Computed values

1. DyAcSi (Pnma, no. 62): DFT-r2SCAN density 7.80 g/cm³, energy above competing phases 46 meV/atom, states at Fermi level 0.54 per eV per atom
2. NiAgSb<sub>2</sub> (P-3m1, no. 164): DFT-r2SCAN density 8.27 g/cm³, cohesive energy 3.26 eV/atom, states at Fermi level 0.325 per eV per atom
3. La<sub>2</sub>Co (Pnnm, no. 58): DFT-PBE density 6.14 g/cm³, energy above competing phases 14 meV/atom, cohesive energy 4.59 eV/atom, states at Fermi level 0.84 per eV per atom
4. Li2ZrN2 (P-3m1): DFT-r2SCAN density 4.37 g/cm³, cohesive energy 5.00 eV/atom
5. PrPt5 (P6/mmm): DFT-r2SCAN density 16.70 g/cm³, energy above competing phases -70 meV/atom, states at Fermi level 0.68 per eV per atom
6. GdPd<sub>2</sub>Ga<sub>3</sub> (P6/mmm, no. 191): DFT-r2SCAN density 9.19 g/cm³, energy above competing phases 11 meV/atom, cohesive energy 4.22 eV/atom, states at Fermi level 0.35 per eV per atom
7. Be3Te2I2 (P-4m2): r²SCAN+rVV10 density 4.92 g/cm³, energy above competing phases 13 meV/atom, cohesive energy 3.32 eV/atom
8. Na<sub>2</sub>Sc<sub>2</sub>Si<sub>3</sub>O<sub>10</sub> (P-1, no. 2): DFT-r2SCAN density 3.15 g/cm³, energy above competing phases 29 meV/atom, cohesive energy 6.23 eV/atom
9. Rh<sub>6</sub>AsP<sub>2</sub> (I4/mmm, no. 139): DFT-r2SCAN density 9.66 g/cm³, energy above competing phases 9 meV/atom, cohesive energy 5.43 eV/atom, states at Fermi level 0.32 per eV per atom
10. NpO<sub>3</sub>F (Cm, no. 8): r²SCAN+rVV10 density 7.02 g/cm³, energy above competing phases 154 meV/atom, cohesive energy 5.53 eV/atom
11. CsCaP (P4/nmm): r²SCAN+rVV10 density 3.31 g/cm³, energy above competing phases -103 meV/atom, cohesive energy 3.19 eV/atom
12. ZrSe<sub>4</sub>I (Cmc2<sub>1</sub>, no. 36): optB86b-vdW density 5.11 g/cm³, states at Fermi level 0.378 per eV per atom
13. Cs<sub>2</sub>LiRhI<sub>6</sub> (P-3m1, no. 164): r²SCAN+rVV10 density 5.01 g/cm³, energy above competing phases 0 meV/atom, cohesive energy 2.91 eV/atom
14. C14 zirconium dialuminide: DFT-r2SCAN density 4.57 g/cm³, cohesive energy 4.90 eV/atom, states at Fermi level 0.302 per eV per atom; vs measured: density 4.561 g/cm³ (X-ray density)
15. LiAc<sub>2</sub>Rh<sub>3</sub> (R-3m, no. 166): DFT-r2SCAN density 10.67 g/cm³, cohesive energy 4.62 eV/atom, states at Fermi level 0.45 per eV per atom
16. SmPtAgSn<sub>2</sub> (P4/nmm, no. 129): DFT-r2SCAN density 10.11 g/cm³, energy above competing phases 22 meV/atom, states at Fermi level 0.33 per eV per atom
17. La<sub>3</sub>Cr<sub>2</sub>N<sub>6</sub> (C2/m, no. 12): DFT-r2SCAN density 6.72 g/cm³, energy above competing phases 110 meV/atom, cohesive energy 5.51 eV/atom, states at Fermi level 0.30 per eV per atom
18. ThPt<sub>3</sub>B (P4mm, no. 99): r²SCAN+rVV10 density 16.68 g/cm³, energy above competing phases -51 meV/atom, cohesive energy 7.21 eV/atom, states at Fermi level 0.50 per eV per atom
19. Pd<sub>5</sub>Ga<sub>7</sub> (R-3m, no. 166): DFT-r2SCAN density 8.86 g/cm³, energy above competing phases 26 meV/atom, cohesive energy 3.90 eV/atom, states at Fermi level 0.26 per eV per atom
20. Hf<sub>9</sub>Pb<sub>4</sub>C<sub>6</sub> (R-3m, no. 166): r²SCAN+rVV10 density 13.05 g/cm³, energy above competing phases 35 meV/atom, cohesive energy 7.08 eV/atom, states at Fermi level 0.35 per eV per atom
21. Tl<sub>8</sub>Si<sub>3</sub>Te<sub>3</sub>Se<sub>7</sub> (P1, no. 1): r²SCAN+rVV10 density 6.71 g/cm³, energy above competing phases 53 meV/atom, cohesive energy 3.26 eV/atom
22. Ba<sub>3</sub>Ir<sub>4</sub>Sb<sub>4</sub> (I-43m, no. 217): r²SCAN+rVV10 density 9.95 g/cm³, energy above competing phases 183 meV/atom, cohesive energy 4.94 eV/atom, states at Fermi level 0.48 per eV per atom
23. LaRhIn (P-62m, no. 189): DFT-r2SCAN density 8.49 g/cm³, energy above competing phases 14 meV/atom, cohesive energy 4.73 eV/atom, states at Fermi level 0.79 per eV per atom
24. CsAu5Sn4 (P-3m1): DFT-PBE density 9.26 g/cm³, energy above competing phases 123 meV/atom, cohesive energy 2.98 eV/atom, states at Fermi level 0.35 per eV per atom
25. Rb2ZrO3 (Cmcm): DFT-r2SCAN density 4.39 g/cm³, energy above competing phases -48 meV/atom, cohesive energy 5.28 eV/atom
26. Hf<sub>2</sub>NbMo<sub>2</sub>C<sub>4</sub> (C2/m, no. 12): DFT-PBEsol density 10.43 g/cm³, states at Fermi level 0.39 per eV per atom
27. Pb<sub>6</sub>BeI<sub>14</sub> (R3, no. 146), spin-paired calculation: rev-vdW-DF2 density 5.76 g/cm³
28. HfZrReCu (F-43m, no. 216): r²SCAN+rVV10 density 12.51 g/cm³, cohesive energy 6.46 eV/atom, states at Fermi level 0.658 per eV per atom
29. Na2ThP2 (P-3m1): r²SCAN+rVV10 density 4.64 g/cm³, cohesive energy 4.17 eV/atom
30. Sr<sub>2</sub>BeBr<sub>6</sub> (C2, no. 5): r²SCAN+rVV10 density 4.05 g/cm³, energy above competing phases 48 meV/atom, cohesive energy 3.80 eV/atom
31. GdCo2Ni2B (Cmm2): DFT-r2SCAN density 9.07 g/cm³, energy above competing phases 59 meV/atom, cohesive energy 5.11 eV/atom, states at Fermi level 0.78 per eV per atom
32. Ba2AcNbO6 (R-3): DFT-r2SCAN density 6.83 g/cm³, energy above competing phases 14 meV/atom, cohesive energy 6.34 eV/atom